Simulation summary

1. tetragonal Al₅P₄Sb(100) slab in No. 82, d_slab = 13.3 Å: r2SCAN+rVV10 electron affinity 4.37 eV
2. triclinic SnRbCl₂I(110) slab in No. 2, d_slab = 18.4 Å: sX-LDA electron affinity 3.47 eV
3. AgAlO2 in I-42d, (110) surface, 8.7 Å film: DFT-PBEsol electron affinity 5.00 eV
4. trigonal GaBN₂(112̄0) slab in No. 156, d_slab = 5.7 Å: AM05 electron affinity 2.98 eV
5. tetragonal TlHBr₂(100) slab in No. 140, d_slab = 7.3 Å: DFT-PBEsol electron affinity 3.35 eV
6. monoclinic AlGa₂InS₆(001) slab in No. 15, d_slab = 6.2 Å: DFT-HSE06 electron affinity 3.92 eV
7. orthorhombic SnCdPbTe₃(010) slab in No. 44, d_slab = 9.4 Å: DFT (LDA) electron affinity 4.56 eV
8. Pb₃S₂Br₂, (001) surface slab, thickness t ≈ 8 Å (ordered-cell indices), I substitution at the outermost Br sites: DFT-HSE06 electron affinity 3.46 eV
9. tetragonal Zn₃Mg₂Te₅(100) slab in No. 119, d_slab = 4.4 Å: DFT-HSE06 electron affinity 2.88 eV
10. monoclinic Bi₂Sb₄SeTe₈ in No. 8, free-standing 2D crystal, 2 layers thick: PBEsol+D3 (remark: doubtful) electron affinity 4.32 eV
11. rhombohedral TlOsO₃(112̄0) slab in No. 148, d_slab = 8.2 Å: DFT-r2SCAN electron affinity 4.33 eV
12. monoclinic Ag₂CaBa₂S₄(010) slab in No. 12, d_slab = 6.1 Å: HSE12 electron affinity 2.93 eV
13. monoclinic ZnSr₂GeN(010) slab in No. 11, d_slab = 3.8 Å: optB88-vdW electron affinity 2.13 eV
14. tetragonal HgCdS₂(100) slab in No. 115, d_slab = 10.4 Å: DFT-r2SCAN electron affinity 4.69 eV
15. orthorhombic Al₃PAs₂(010) slab in No. 44, d_slab = 11.9 Å: DFT (LDA) electron affinity 4.53 eV
16. tetragonal Pb₂BaF₅I(100) slab in No. 129, d_slab = 6.0 Å: DFT-PBEsol electron affinity 3.30 eV
17. monoclinic Bi₂Te₂Se(010) slab in No. 11, d_slab = 4.3 Å: DFT (LDA) electron affinity 4.83 eV
18. orthorhombic FeCa₃N₃(001) slab in No. 63, d_slab = 7.4 Å: DFT-r2SCAN electron affinity 2.98 eV
19. tetragonal Al₂GaInP₄(100) slab in No. 121, d_slab = 5.6 Å: optB88-vdW electron affinity 4.25 eV
20. rhombohedral ZnHg₃Te₄(112̄0) slab in No. 160, d_slab = 11.3 Å: HISS electron affinity 4.10 eV
21. hexagonal BiCuSr(112̄0) slab in No. 194, d_slab = 4.6 Å: DFT-r2SCAN electron affinity 2.78 eV
22. trigonal RhKRb₂Cl₆(101̄0) slab in No. 164, d_slab = 12.1 Å: DFT-r2SCAN electron affinity 3.30 eV
23. Pb₂CaO₂Cl₂, free-standing 2D crystal: TASK electron affinity 1.68 eV
24. tetragonal HgCdTe₂(110) slab in No. 122, d_slab = 9.2 Å: HISS electron affinity 3.84 eV